Calculated properties

Compound	Space group	Method	Strength of the strongest infrared line [km/mol per formula unit]	Strength per volume of all the infrared lines [km/mol per Å³]	Share of the strongest infrared line in the strength of all [%]	Highest vibration at Γ, without the longitudinal shift [cm⁻¹]
trigonal Mg2ZnP2	P3m1, no. 156	DFT-r2SCAN	752	36.21	23	363